When WInO4 (Cmmm, orthorhombic) is calculated with DFT-PBEsol, the formation energy is -1.85 eV per atom.
When Hf at the Mo position in Nb2MoCu (P4/mmm, tetragonal) (1 out of 8) is calculated with DFT-PBEsol, the substitution energy is 0.71 eV.
When P at the Se position (site 2 of 2) in Cu2Al2Se3Te (C2, monoclinic) (1 out of 12) is calculated with DFT-PBEsol, the theoretical widest gap near the Fermi level is 0.911 eV and the theoretical gap between filled and empty levels is 0.000 eV.
When Ti9Sc2Al25 (Immm, orthorhombic) (middle dopant–dopant configuration) is calculated with BEEF-vdW, the density of states within about 0.4 eV of the Fermi level is 0.577 states/eV per atom.